Calculated properties

## threefold-coordinated Ge atom with one dangling bond and three Ge neighbours, near the interface between GeO2 and Ge(001), 0.9 Å into the Ge from interface 1, total charge 0, reaction: Ge-Cl + H2O → Ge-OH + HCl
r2SCAN results
remark: one path at one site in one model; the products have a lower arrangement; not checked against measurements
energy of the final configuration relative to an isolated uncharged passivated centre and one H2O molecule in vacuum: 0.49 eV